a mean-field microkinetic model on rev-vdW-DF2 (worse than guessing on published processes) run on thermal ALD of RuAl on Al/Ru-terminated RuAl(110) from RuCp2, then Al(C2H5)3, doses: 10 Pa for 2 s then 100 Pa for 10 s, with 5 s purges (remark: this model missed its lab check; the model has no sink for the precursor's carbon, so any that stays limits growth; no growth of RuAl, with solid C favoured; that may be false, as this functional puts deposition too far uphill) finished: net growth per cycle (GPC) of Al at 400 °C = 0.00 atoms/nm², net growth per cycle (GPC) of Ru at 400 °C = 0.00 atoms/nm²
a mean-field microkinetic model on rev-vdW-DF2 (worse than guessing on published processes) run on thermal ALD of CuAl2 on Al/Cu-terminated θ-CuAl2(101) from [Cu(Me-amd)]2, then Al(CH3)2Cl, then H2, doses: 10 Pa for 2 s then 100 Pa for 10 s then 100 Pa for 10 s, with 5 s purges, Me-amd: N,N'-dimethylacetamidinate (remark: this model missed its lab check; growth from the precursor alone may be false; the precursor already loosens a ligand as it lands; the model has no sink for the precursor's carbon, so any that stays limits growth; saturation is unsure, as dense layers rebuild the surface; self-limited growth, off the film's composition, with solid C favoured; not yet steady) finished: net growth per cycle (GPC) of Al at 300 °C = 0.66 atoms/nm², net growth per cycle (GPC) of Cu at 300 °C = 2.0 atoms/nm²
a mean-field microkinetic model on RPBE//rev-vdW-DF2 (worse than guessing on published processes) run on thermal ALD of CuAl on Al/Cu-terminated η2-CuAl(001) (axes b < c < a) from Cu(P(CH3)3)Cp, then Al(N(CH3)2)3, then H2, doses: 10 Pa for 2 s then 100 Pa for 10 s then 100 Pa for 10 s, with 5 s purges (remark: this model missed its lab check; the precursor already loosens a ligand as it lands; the model has no sink for the precursor's carbon, so any that stays limits growth; the cycles deposit an excess of the co-reactant's metal, off the film's composition; the amount may depend on the film's assumed reach; the co-reactant alone keeps depositing its own metal) finished: net growth per cycle (GPC) of Al at 200 °C = 12000 atoms/nm², net growth per cycle (GPC) of Cu at 200 °C = 20 atoms/nm², net growth per cycle (GPC) of Al at 300 °C = 180000 atoms/nm², net growth per cycle (GPC) of Cu at 300 °C = 21 atoms/nm², net growth per cycle (GPC) of Al at 400 °C = 39000 atoms/nm², net growth per cycle (GPC) of Cu at 400 °C = 21 atoms/nm²